Simulation summary

When a Ga atom (bonded to 4 O at 1.82 to 1.87 Å) (the higher in coupling of 2 such) in InGaZnO4 in a low-density amorphous state at 4.75 g/cm³ (quenched sample no. 5, free of defects) is calculated with r²SCAN with semicore states (remark: such values missed their lab check; a learned potential made the glass), the nuclear quadrupole coupling constant C_Q of ⁷¹Ga is -5.5 MHz.